DFT results

Calculations on a Zn atom (bonded to 5 O; 3.06 Å from the defect) at an O vacancy holding one H (charge +1; as H on metal; the missing O was bonded to 1 In and 2 Zn; nearest metals Zn at 2.0 Å, In at 2.1 Å, Zn at 2.3 Å, Ga at 2.8 Å and Ga at 3.0 Å) in amorphous InGaZnO4 with r²SCAN (remark: such values missed their lab check; a learned potential made the glass; the sign means little, as η is near 1) yield a ⁶⁷Zn quadrupole coupling constant (C_Q) of 23.8 MHz and an electric field gradient asymmetry parameter of 0.98.